Computed values

formula & space group & method & result \\
\hline
Na7 Nb1 P4 & Pmn2$_{1}$, No. 31 & r²SCAN & Bader partial charge averaged over Na sites 0.81 e; Bader partial charge averaged over Nb sites 1.41 e; Bader partial charge averaged over P sites -1.77 e \\
Au1 Ba1 Zn2 & R3m, No. 160 & r²SCAN & Bader partial charge averaged over Ba sites 1.24 e; Bader partial charge averaged over Au sites -1.17 e; Bader partial charge averaged over Zn sites -0.03 e \\
F18 P2 Pb1 Xe3 & C2/m, No. 12 & r²SCAN+rVV10 & Bader partial charge averaged over Pb sites 1.74 e; Bader partial charge averaged over P sites 3.99 e; Bader partial charge averaged over Xe sites 1.29 e; Bader partial charge averaged over F sites -0.75 e \\
N2 Sr4 Te1 & Cmcm, No. 63 & r²SCAN+rVV10 & Bader partial charge averaged over Sr sites 1.37 e; Bader partial charge averaged over N sites -2.00 e; Bader partial charge averaged over Te sites -1.49 e \\
Fe1 Na1 Se3 V1 & P2$_{1}$/m, No. 11 & r²SCAN & Bader partial charge averaged over Na sites 0.87 e; Bader partial charge averaged over Fe sites 0.72 e; Bader partial charge averaged over V sites 1.39 e; Bader partial charge averaged over Se sites -0.99 e \\
ordered Mg$_{0.5}$Hg$_{0.5}$Se & P$\bar{4}$m2, No. 115 & r²SCAN+rVV10 & Bader partial charge averaged over Mg sites 1.65 e; Bader partial charge averaged over Hg sites 0.44 e; Bader partial charge averaged over Se sites -1.04 e \\
Au1 Y2 Zn1 & Pm, No. 6 & r²SCAN & Bader partial charge averaged over Y sites 1.62 e; Bader partial charge averaged over Au sites -1.99 e; Bader partial charge averaged over Zn sites -1.25 e \\
defect chalcopyrite HgAl$_{2}$Te$_{4}$ & - & r²SCAN+rVV10 & Bader partial charge averaged over Hg sites 0.16 e; Bader partial charge averaged over Al sites 1.98 e; Bader partial charge averaged over Te sites -1.03 e \\
Ni1 Sb1 Zr2 & P2$_{1}$/m, No. 11 & r²SCAN & Bader partial charge averaged over Zr sites 1.43 e; Bader partial charge averaged over Ni sites -1.48 e; Bader partial charge averaged over Sb sites -1.38 e \\
Ba6ZnGa3 & P21/m & r²SCAN & Bader partial charge averaged over Ba sites 0.93 e; Bader partial charge averaged over Zn sites -1.41 e; Bader partial charge averaged over Ga sites -1.39 e \\
Eu2 O10 P3 & Cm, No. 8 & r²SCAN & Bader partial charge averaged over Eu sites 2.02 e; Bader partial charge averaged over P sites 3.87 e; Bader partial charge averaged over O sites -1.56 e \\
Ba1 In2 O4 & Pnma, No. 62 & r²SCAN & Bader partial charge averaged over Ba sites 1.54 e; Bader partial charge averaged over In sites 1.90 e; Bader partial charge averaged over O sites -1.33 e \\
NbPd4In & C2/m & r²SCAN & Bader partial charge averaged over Nb sites 1.29 e; Bader partial charge averaged over Pd sites -0.50 e; Bader partial charge averaged over In sites 0.69 e \\
NiPdCu2 & P4/mmm & r²SCAN & Bader partial charge averaged over Ni sites 0.05 e; Bader partial charge averaged over Pd sites -0.29 e; Bader partial charge averaged over Cu sites 0.12 e \\
Mo1 Ta4 Ti1 & C2/m, No. 12 & r²SCAN & Bader partial charge averaged over Ti sites 1.00 e; Bader partial charge averaged over Ta sites -0.07 e; Bader partial charge averaged over Mo sites -0.73 e \\
C$_{14}$H$_{15}$NO$_{5}$ & P$\bar{1}$, No. 2 & r²SCAN+rVV10 & Bader partial charge averaged over C sites 0.42 e; Bader partial charge averaged over H sites 0.09 e; Bader partial charge averaged over O sites -1.19 e; Bader partial charge averaged over N sites -1.35 e \\
Cu2 S1 Te2 Zr1 & C2/m, No. 12 & r²SCAN & Bader partial charge averaged over Cu sites 0.20 e; Bader partial charge averaged over Zr sites 1.86 e; Bader partial charge averaged over Te sites -0.61 e; Bader partial charge averaged over S sites -1.05 e \\
Pd8CuBi2 & C2/m & r²SCAN & Bader partial charge averaged over Pd sites -0.19 e; Bader partial charge averaged over Cu sites 0.23 e; Bader partial charge averaged over Bi sites 0.65 e \\
Pd1 Ti4 Zn3 & Pmma, No. 51 & r²SCAN & Bader partial charge averaged over Ti sites 1.06 e; Bader partial charge averaged over Pd sites -1.62 e; Bader partial charge averaged over Zn sites -0.87 e \\
Zr2V3Co & R-3m & r²SCAN & Bader partial charge averaged over Zr sites 1.17 e; Bader partial charge averaged over V sites -0.17 e; Bader partial charge averaged over Co sites -1.81 e \\
F1 K3 Se1 & Pm$\bar{3}$m, No. 221 & r²SCAN+rVV10 & Bader partial charge averaged over K sites 0.81 e; Bader partial charge averaged over Se sites -1.55 e; Bader partial charge averaged over F sites -0.87 e \\
Ca2 Co1 O6 Pt1 & P$\bar{1}$, No. 2 & r²SCAN+U & Bader partial charge averaged over Ca sites 1.61 e; Bader partial charge averaged over Co sites 1.76 e; Bader partial charge averaged over Pt sites 1.77 e; Bader partial charge averaged over O sites -1.13 e \\
Bi2 Co1 Y6 & P$\bar{6}$2m, No. 189 & r²SCAN+rVV10 & Bader partial charge averaged over Y sites 1.21 e; Bader partial charge averaged over Co sites -3.07 e; Bader partial charge averaged over Bi sites -2.09 e \\
F2 O1 Sn2 & P4$_{2}$/nmc, No. 137 & r²SCAN & Bader partial charge averaged over Sn sites 1.50 e; Bader partial charge averaged over O sites -1.32 e; Bader partial charge averaged over F sites -0.84 e \\
Co2 Ni3 Rh2 & C2/m, No. 12 & r²SCAN & Bader partial charge averaged over Co sites 0.31 e; Bader partial charge averaged over Ni sites 0.01 e; Bader partial charge averaged over Rh sites -0.33 e \\
Ga2 Hf1 Pd1 & Cmcm, No. 63 & r²SCAN & Bader partial charge averaged over Hf sites 1.57 e; Bader partial charge averaged over Pd sites -1.17 e; Bader partial charge averaged over Ga sites -0.20 e \\
Ag3 In1 S3 & P2$_{1}$/c, No. 14 & r²SCAN & Bader partial charge averaged over Ag sites 0.40 e; Bader partial charge averaged over In sites 1.33 e; Bader partial charge averaged over S sites -0.84 e \\
Ag1 Au4 Y5 & P4/mmm, No. 123 & r²SCAN & Bader partial charge averaged over Y sites 1.71 e; Bader partial charge averaged over Ag sites -1.47 e; Bader partial charge averaged over Au sites -1.77 e \\
Al2 Eu1 S2 Se2 & Cccm, No. 66 & r²SCAN+rVV10 & Bader partial charge averaged over Eu sites 1.52 e; Bader partial charge averaged over Al sites 2.29 e; Bader partial charge averaged over Se sites -1.49 e; Bader partial charge averaged over S sites -1.56 e \\
K2 Pd1 S4 W1 & Fddd, No. 70 & r²SCAN+rVV10 & Bader partial charge averaged over K sites 0.85 e; Bader partial charge averaged over Pd sites 0.02 e; Bader partial charge averaged over W sites 1.65 e; Bader partial charge averaged over S sites -0.84 e \\
Au1 Rb3 S2 & R$\bar{3}$c, No. 167 & r²SCAN+rVV10 & Bader partial charge averaged over Rb sites 0.79 e; Bader partial charge averaged over Au sites -0.18 e; Bader partial charge averaged over S sites -1.10 e \\
Ga2 Ir5 Si1 & Pbam, No. 55 & r²SCAN & Bader partial charge averaged over Ir sites -0.70 e; Bader partial charge averaged over Ga sites 0.95 e; Bader partial charge averaged over Si sites 1.59 e \\